{"formula": "BaHgAsH", "sg": "P4/nmm", "xc": "GGA-PBEsol", "mass per unit volume [g cm⁻³]": 7.949, "average nearest-neighbor distance [Å]": 2.715, "unit cell dimension a [Å]": 4.530, "c [Å]": 8.426, "mean Hg-site bond distance (CN = 4) [Å]": 2.814}
{"formula": "Mg2Cd2Zn2Se3S3", "sg": "P1", "xc": "r²SCAN", "mass per unit volume [g cm⁻³]": 4.234, "average nearest-neighbor distance [Å]": 2.420, "unit cell dimension a [Å]": 7.057, "b-axis length [Å]": 7.059, "c [Å]": 7.096, "average distance d_avg from Se to the 4 nearest atoms [Å]": 2.543}
{"formula": "CdHgZn4Se6", "sg": "P3m1, no. 156", "xc": "HSE", "mass per unit volume [g cm⁻³]": 5.772, "average nearest-neighbor distance [Å]": 2.510, "unit cell dimension a [Å]": 4.127, "c [Å]": 20.45, "mean Se-site bond distance (CN = 4) [Å]": 2.539}
{"formula": "Na3LiH4Te4", "sg": "P1, no. 1", "xc": "GGA-PBEsol", "mass per unit volume [g cm⁻³]": 2.941, "average nearest-neighbor distance [Å]": 2.128, "b-axis length [Å]": 6.850, "average distance from the Te site to its first coordination shell [Å]": 1.679}
{"formula": "BaYAgS2Te", "sg": "Cmcm, no. 63", "xc": "r²SCAN", "mass per unit volume [g cm⁻³]": 5.064, "average nearest-neighbor distance [Å]": 2.730, "unit cell dimension a [Å]": 4.180, "b-axis length [Å]": 14.80, "c [Å]": 11.15, "average distance d_avg from Te to the 6 nearest atoms [Å]": 3.114}
{"formula": "Fe2Pt", "sg": "Fd-3m, no. 227", "xc": "GGA-PBEsol", "mass per unit volume [g cm⁻³]": 13.80, "average nearest-neighbor distance [Å]": 2.490, "unit cell dimension a [Å]": 6.659, "mean Pt-site bond distance (CN = 16) [Å]": 2.792}
{"formula": "rock-salt lutetium monoselenide", "sg": "Fm-3m, no. 225", "xc": "GGA-PBEsol", "mass per unit volume [g cm⁻³]": 9.856, "average nearest-neighbor distance [Å]": 2.776, "unit cell dimension a [Å]": 5.552, "mean Lu-site bond distance (CN = 6) [Å]": 2.776, "observed": "a = 5.572 Å (NaCl type, 298 K)"}
{"formula": "Cd3Hg2S3Se2", "sg": "R3m", "xc": "r²SCAN", "mass per unit volume [g cm⁻³]": 6.106, "average nearest-neighbor distance [Å]": 2.578, "unit cell dimension a [Å]": 4.241, "c [Å]": 51.99, "mean Hg-site bond distance (CN = 4) [Å]": 2.626}
{"formula": "LuAlSi2", "sg": "P-3m1, no. 164", "xc": "r²SCAN", "mass per unit volume [g cm⁻³]": 5.738, "average nearest-neighbor distance [Å]": 2.549, "unit cell dimension a [Å]": 4.078, "c [Å]": 10.37, "mean Lu-site bond distance (CN = 12) [Å]": 3.068}
{"formula": "Rb2BaMgSb2", "sg": "P-4m2, no. 115", "xc": "r²SCAN", "mass per unit volume [g cm⁻³]": 3.748, "average nearest-neighbor distance [Å]": 3.427, "unit cell dimension a [Å]": 5.414, "c [Å]": 8.706, "mean Ba-site bond distance (CN = 4) [Å]": 3.269}
{"formula": "Mg3ZrIr4", "sg": "P4/mmm, no. 123", "xc": "r²SCAN", "mass per unit volume [g cm⁻³]": 12.52, "average nearest-neighbor distance [Å]": 2.710, "unit cell dimension a [Å]": 4.438, "c [Å]": 6.284, "mean Zr-site bond distance (CN = 8) [Å]": 2.738}
{"formula": "V2ZnN", "sg": "P6_3/mmc, no. 194", "xc": "r²SCAN", "mass per unit volume [g cm⁻³]": 6.536, "average nearest-neighbor distance [Å]": 2.161, "unit cell dimension a [Å]": 2.869, "c [Å]": 12.92, "mean V-site bond distance (CN = 3) [Å]": 1.975}